Formula	Symmetry	Theory	Result
PbYbCuSe3	Cmcm	r2SCAN	3d orbital population per Cu atom (occupied states) 9.7; occupied Cu 3d band centre relative to EF -2.09 eV; 4p orbital population per Se atom (occupied states) 4.6; occupied Se 4p band centre relative to EF -2.55 eV
tetragonal Bi4Te2O9Br2	P4mm	r2SCAN+rVV10	6s orbital population per Bi atom (occupied states) 1.8; centroid of the occupied Bi 6s PDOS (E_VBM = 0) -8.27 eV; 6p orbital population per Bi atom (occupied states) 1.3; centroid of the occupied Bi 6p PDOS (E_VBM = 0) -3.68 eV; 5s orbital population per Te atom (occupied states) 1.4; centroid of the occupied Te 5s PDOS (E_VBM = 0) -8.60 eV
rhombohedral Pd3In2S2	R-3m	r2SCAN	4d orbital population per Pd atom (occupied states) 9.1; occupied Pd 4d band centre relative to EF -3.44 eV; 5s orbital population per In atom (occupied states) 1.3; occupied In 5s band centre relative to EF -5.21 eV; 5p orbital population per In atom (occupied states) 1.6; occupied In 5p band centre relative to EF -3.67 eV
Ga5Al	P21/m	r2SCAN	4s orbital population per Ga atom (occupied states) 1.1; occupied Ga 4s band centre relative to EF -5.79 eV; 4p orbital population per Ga atom (occupied states) 1.9; occupied Ga 4p band centre relative to EF -4.20 eV; 3p orbital population per Al atom (occupied states) 1.8; occupied Al 3p band centre relative to EF -4.44 eV
orthorhombic Na3Al2(PO4)2F3	Cmc21	r2SCAN	3p orbital population per Al atom (occupied states) 0.7; centroid of the occupied Al 3p PDOS (E_VBM = 0) -5.55 eV; 3p orbital population per P atom (occupied states) 1.1; centroid of the occupied P 3p PDOS (E_VBM = 0) -5.41 eV; 2p orbital population per O atom (occupied states) 5.1; centroid of the occupied O 2p PDOS (E_VBM = 0) -3.05 eV
Ta2CrRh	P4/mmm	r2SCAN	5d orbital population per Ta atom (occupied states) 3.8; occupied Ta 5d band centre relative to EF -3.00 eV; 3d orbital population per Cr atom (occupied states) 5.3; occupied Cr 3d band centre relative to EF -1.91 eV; 4d orbital population per Rh atom (occupied states) 8.2; occupied Rh 4d band centre relative to EF -3.75 eV
C2H4ClF6OSb	P21/c	r2SCAN+rVV10	5s orbital population per Sb atom (occupied states) 0.6; centroid of the occupied Sb 5s PDOS (E_VBM = 0) -7.14 eV; 5p orbital population per Sb atom (occupied states) 0.8; centroid of the occupied Sb 5p PDOS (E_VBM = 0) -4.01 eV; 1s orbital population per H atom (occupied states) 0.7; centroid of the occupied H 1s PDOS (E_VBM = 0) -4.48 eV
monoclinic La4PNS2	P2/m	r2SCAN	2p orbital population per N atom (occupied states) 4.0; occupied N 2p band centre relative to EF -2.56 eV; 3p orbital population per S atom (occupied states) 4.6; occupied S 3p band centre relative to EF -4.22 eV
monoclinic Y2W2Ge2C	C2/m	r2SCAN	4d orbital population per Y atom (occupied states) 2.1; 5d orbital population per W atom (occupied states) 5.0; occupied W 5d band centre relative to EF -2.96 eV; 4s orbital population per Ge atom (occupied states) 1.3; occupied Ge 4s band centre relative to EF -9.58 eV; 4p orbital population per Ge atom (occupied states) 3.0
RbFePuS3	P21/m	r2SCAN+rVV10	4p orbital population per Rb atom (occupied states) 6.0; occupied Rb 4p band centre relative to EF -11.50 eV; 3d orbital population per Fe atom (occupied states) 6.4; occupied Fe 3d band centre relative to EF -3.52 eV; 6d orbital population per Pu atom (occupied states) 2.1; 5f orbital population per Pu atom (occupied states) 5.3
tetragonal Ti4NbIr5	P4/mmm	r2SCAN	3d orbital population per Ti atom (occupied states) 2.8; occupied Ti 3d band centre relative to EF -2.98 eV; 4d orbital population per Nb atom (occupied states) 4.2; occupied Nb 4d band centre relative to EF -2.67 eV; 5d orbital population per Ir atom (occupied states) 7.9; occupied Ir 5d band centre relative to EF -3.65 eV
tetragonal La2Pt4In3Ge	P-4m2	r2SCAN	5s orbital population per In atom (occupied states) 1.2; occupied In 5s band centre relative to EF -6.13 eV; 5p orbital population per In atom (occupied states) 2.1; occupied In 5p band centre relative to EF -3.08 eV; 4s orbital population per Ge atom (occupied states) 1.4; occupied Ge 4s band centre relative to EF -8.75 eV
Ba2Sr5Bi3P2	I4/mmm	r2SCAN+rVV10	5p orbital population per Ba atom (occupied states) 6.0; occupied Ba 5p band centre relative to EF -13.60 eV; 6s orbital population per Bi atom (occupied states) 1.9; occupied Bi 6s band centre relative to EF -9.38 eV; 6p orbital population per Bi atom (occupied states) 4.7; occupied Bi 6p band centre relative to EF -0.73 eV
orthorhombic La3Sn2Ge2	Immm	r2SCAN	5p orbital population per Sn atom (occupied states) 2.6; occupied Sn 5p band centre relative to EF -2.28 eV; 4s orbital population per Ge atom (occupied states) 1.3; occupied Ge 4s band centre relative to EF -8.80 eV; 4p orbital population per Ge atom (occupied states) 2.8; occupied Ge 4p band centre relative to EF -2.99 eV
trigonal VCr3Ga2C2	P3m1	r2SCAN	3d orbital population per V atom (occupied states) 3.9; occupied V 3d band centre relative to EF -2.69 eV; 3d orbital population per Cr atom (occupied states) 5.1; occupied Cr 3d band centre relative to EF -2.67 eV; 4s orbital population per Ga atom (occupied states) 1.1; occupied Ga 4s band centre relative to EF -6.77 eV
cubic Ti6AuIn	Pm-3	r2SCAN	3d orbital population per Ti atom (occupied states) 3.0; occupied Ti 3d band centre relative to EF -1.10 eV; 5d orbital population per Au atom (occupied states) 9.4; occupied Au 5d band centre relative to EF -5.41 eV; 5s orbital population per In atom (occupied states) 1.2; occupied In 5s band centre relative to EF -6.47 eV
monoclinic Pd5Bi	C2/m	r2SCAN	4d orbital population per Pd atom (occupied states) 9.4; occupied Pd 4d band centre relative to EF -2.50 eV; 6s orbital population per Bi atom (occupied states) 1.7; occupied Bi 6s band centre relative to EF -11.41 eV; 6p orbital population per Bi atom (occupied states) 2.9; occupied Bi 6p band centre relative to EF -4.53 eV
tetragonal SrLa8Co4	I4/m	r2SCAN	5d orbital population per La atom (occupied states) 2.3; occupied La 5d band centre relative to EF -1.59 eV; 4f orbital population per La atom (occupied states) 0.2; occupied La 4f band centre relative to EF -1.41 eV; 3d orbital population per Co atom (occupied states) 8.0; occupied Co 3d band centre relative to EF -1.67 eV
Sc6GeAs2S3	C2/m	r2SCAN	4s orbital population per As atom (occupied states) 1.6; occupied As 4s band centre relative to EF -11.54 eV; 4p orbital population per As atom (occupied states) 4.1; occupied As 4p band centre relative to EF -3.35 eV; 3p orbital population per S atom (occupied states) 4.8; occupied S 3p band centre relative to EF -5.22 eV
monoclinic C13H13BrN2O2	P21	r2SCAN+rVV10	2p orbital population per N atom (occupied states) 3.7; centroid of the occupied N 2p PDOS (E_VBM = 0) -3.67 eV; 4p orbital population per Br atom (occupied states) 5.0; centroid of the occupied Br 4p PDOS (E_VBM = 0) -2.75 eV
hexagonal Hf6Ge2B	P-62m	r2SCAN	2p orbital population per B atom (occupied states) 2.6; occupied B 2p band centre relative to EF -2.45 eV
hexagonal Gd5Sb3	P63/mcm	r2SCAN+rVV10	5p orbital population per Sb atom (occupied states) 3.7; occupied Sb 5p band centre relative to EF -3.24 eV
orthorhombic HfMnAl	Amm2	r2SCAN	5d orbital population per Hf atom (occupied states) 3.1; occupied Hf 5d band centre relative to EF -1.88 eV; 3d orbital population per Mn atom (occupied states) 5.7; occupied Mn 3d band centre relative to EF -2.69 eV; 3p orbital population per Al atom (occupied states) 2.5; occupied Al 3p band centre relative to EF -3.22 eV
orthorhombic La2ZnIn3	Pmm2	r2SCAN	5s orbital population per In atom (occupied states) 1.1; occupied In 5s band centre relative to EF -5.87 eV; 5p orbital population per In atom (occupied states) 2.2; occupied In 5p band centre relative to EF -2.14 eV